Compound, System, Method, Remark, Result
gaseous SeCl2⁻, "doublet, anion of: selenium dichloride", ωB97X-D3(BJ), -, harmonic vibrational frequency of mode 1 of 3 (ascending order) 63 1/cm; harmonic vibrational frequency of mode 2 of 3 (ascending order) 203 1/cm; harmonic vibrational frequency of mode 3 of 3 (ascending order) 276 1/cm
yttrium aluminum garnet (Y3Al5O12), "As atom occupying an Al lattice site, at the 16a Wyckoff position with 6 O nearest neighbours, average distance 1.92 Å", r2SCAN with HSE06 band edges, the host's gap may be too narrow, transition level (+2/0) above Ev 3.54 eV; transition level (+2/0) below Ec 2.71 eV
Si(100) 2×1 with both atoms of every dimer bearing one H, "etch step H2O2(g) → H2O (near the surface, with no covalent bond to it) + O (on a further Si and a further Si), with the surface's Si-Si parted (the first reaction of H2O2 near the Si-Ge back bond of (*Ge)2(*SiH)SiH; Ge in place of two of the site's Si neighbours), cell area 1.18 nm²", transition-state theory on r2SCAN+rVV10, this method missed its lab check on barriers; another bond may react more easily, "log10 of the reaction rate per free site (s⁻¹) from the gas at 1 Torr and 25 °C -5.7; log10 of the reaction rate per free site (s⁻¹) from the gas at 1 Torr and 250 °C -2.4; log10 of the reaction rate per free site (s⁻¹) from the gas at 1 Torr and 600 °C -0.4; log10 of the rate coefficient in s⁻¹ for crossing the activation barrier from the adsorbed state, 25 °C 0.1; log10 of the rate coefficient in s⁻¹ for crossing the activation barrier from the adsorbed state, 250 °C 5.0; log10 of the rate coefficient in s⁻¹ for crossing the activation barrier from the adsorbed state, 600 °C 7.7"
an isolated pair of neutral N and Ba atoms, "lowest electronic state found, head-on collision, by centre-of-mass energy", scalar-relativistic PBE0, not checked against measurements, internuclear separation at closest approach for E = 1 eV 1.524 Å; internuclear separation at closest approach for E = 3 eV 1.455 Å; internuclear separation at closest approach for E = 10 eV 1.317 Å; internuclear separation at closest approach for E = 30 eV 1.142 Å; internuclear separation at closest approach for E = 100 eV 0.914 Å; internuclear separation at closest approach for E = 300 eV 0.680 Å